Crystal & Space group & System & experiment & Functional & Work function [eV] \\
\hline
TiNbGe$_{4}$ & F222, no. 22 & (110) slab, 6.5 Å film & - & DFT-r2SCAN & 4.51 \\
hexagonal close-packed Ru & - & (0001) slab, 6.4 Å film & work function 5.52 eV (single crystal, (0001) face, photoemission) & DFT-PBEsol & 5.11 \\
NbSiC$_{2}$ & R3m, no. 160 & (11-20) slab, 8.0 Å film & - & DFT-PBEsol & 4.04 \\
HfNbC$_{2}$ & P-6m2, no. 187 & (11-20) slab, 9.6 Å film & - & DFT-PBE & 3.73 \\
PtSTe & P3m1, no. 156 & (11-20) slab, 9.6 Å film & - & DFT-r2SCAN & 5.16 \\
HfTa$_{2}$O$_{6}$ & P-3m1, no. 164 & (10-10) slab, 12.6 Å film & - & DFT-PBE & 3.13 \\
TaW$_{2}$CN$_{2}$ & Amm2, no. 38 & (010) slab, 17.6 Å film & - & r2SCAN+rVV10 & 4.82 \\
WMoSi$_{4}$ & C2/m, no. 12 & (100) slab, 7.8 Å film & - & DFT (LDA) & 4.64 \\